rev-vdW-DF2//r2SCAN+rVV10 gives the reaction SiH2* → SiH* + H* (decomposition of an adsorbed fragment; the group's H moves to a surface Ge atom that is two bonds from its site) bridging the two atoms of one dimer (Ge and Ge) on otherwise clean Ge(001)-2×1 under +1.5% in-plane strain (2.64 nm² surface cell) (remark: not checked against measurements) a reaction energy of 0.23 eV. HSE06-D3(BJ)//r2SCAN+rVV10 predicts that the reaction O-H* + Ru(cymene)(chd) → O-Ru(cymene)(chd·H)* (Ru(cymene)(chd) = (1,3-cyclohexadiene)(p-cymene)ruthenium) on model SiOCH: methylated a-SiO₂, 2.8 Si-CH₃ nm⁻², 1.4 OH nm⁻² (1.45 nm² supercell) (remark: not checked against measurements; one patch of a glass that a learned potential made; the slab may have a lower form) has an adsorbed-product state energy with respect to the isolated reactants of -0.65 eV. optB88-vdW//rev-vdW-DF2 gives the reaction dmap* + HI* → Hdmap* + I* on Ni(111) (Hdmap: 1-dimethylamino-2-propanol, dmap: 1-dimethylamino-2-propoxide) (remark: not checked against measurements) a ΔE of reaction with adsorbates at infinite separation of -1.15 eV. rev-vdW-DF2//r2SCAN+rVV10 predicts that the reaction C (adatom) + Si (top layer) → C (top layer) + Si (adatom) (an adatom's exchange into the top layer) on clean Si(001)-(2×1) surface, ε_xx = ε_yy = −3.0% (2.22 nm² surface cell) (remark: not checked against measurements) has a reaction energy of -0.56 eV. rev-vdW-DF2//r2SCAN+rVV10 gives the reaction O-H* + Hf(NMe2)4 → O-Hf(NMe2)3* + HNMe2 (Hf(NMe2)4 = tetrakis(dimethylamido)hafnium) at a full inhibitor layer of butylamine (bound by BuNH2 + OH* → C4H10N* + H2O; 4.2 per nm²), less one molecule per cell, on a-HfO₂ slab with 6.7 surface OH per nm² (1.19 nm² supercell) (remark: not checked against measurements; one patch of a glass that a learned potential made; the separated products may be too high) a reaction energy between isolated reactants and isolated products of -0.68 eV. optB88-vdW//rev-vdW-DF2 gives CH₃CH(CH₂)NCHCNCCH₂(ads) → CH₃CH(CH₂)NCHCNC(ads) + CH₂(ads) on δ-Ni₂Si(100) with Ni termination, axes b < a < c (remark: not checked against measurements) a ΔE of reaction with adsorbates at infinite separation of 0.38 eV. HSE06-D3(BJ)//r2SCAN+rVV10 gives the reaction N-H* + Hf(NEtMe)4 → N-Hf(NEtMe)3* + HNEtMe (Hf(NEtMe)4 = tetrakis(ethylmethylamido)hafnium) on AlN(0001) with 75% of the surface Al atoms bearing NH₂ and 25% bearing NH₃ (1.00 nm² supercell) (remark: not checked against measurements; the polar slab has an unscreened field) an adsorbed-product state energy with respect to the isolated reactants of -0.15 eV, a reaction energy between isolated reactants and isolated products of 0.18 eV, an overall energy change from isolated reactants to isolated products (with annealing of the surface) of -1.51 eV and a desorption energy of the gaseous by-product of 0.33 eV. optB88-vdW//r2SCAN+rVV10 gives the reaction O-H* + Hf(MeCp)2Me2 → O-Hf(MeCp)2Me* + CH4 (Hf(MeCp)2Me2 = dimethylbis(methylcyclopentadienyl)hafnium) on a-TiO₂ slab with 4.1 surface OH per nm² (1.46 nm² supercell) (remark: not checked against measurements; one patch of a glass that a learned potential made) an adsorbed-product state energy with respect to the isolated reactants of -3.41 eV, a reaction energy between isolated reactants and isolated products of -3.06 eV and a desorption energy of the gaseous by-product of 0.35 eV. RPBE//rev-vdW-DF2 predicts that loss of one F atom from adsorbed SiF₃N(CH₃)₂ to the surface, forming SiF₂N(CH₃)₂* and F*, on Si-terminated CoSi₂(111) (remark: not checked against measurements) has a ΔE of reaction with adsorbates at infinite separation of -0.49 eV. RPBE//rev-vdW-DF2 predicts that the surface reaction AlH₃I* + TiI₃* → TiHI₃* + AlH₂I* on the Al-terminated γ-TiAl(110) surface (remark: this method puts whole depositions too far uphill; a bond is so stretched that an adsorbate may be little more than its pieces) has a ΔE of reaction with adsorbates at infinite separation of -0.19 eV. RPBE//rev-vdW-DF2 gives the reaction Mo(cyclo[CCHCHCHCHCH])* → Mo* + cyclo[CCHCHCHCHCH]* on Si-terminated tetragonal MoSi2(112) (remark: this method puts whole depositions too far uphill) a ΔE of reaction with adsorbates at infinite separation of 0.93 eV. r2SCAN+rVV10//rev-vdW-DF2 predicts that the elementary step CH₃CH₂CH₂C* + * → CH₂CH₂CH₂C* + H* on Ir(211) (remark: not checked against measurements) has a ΔE of reaction with adsorbates at infinite separation of -0.85 eV.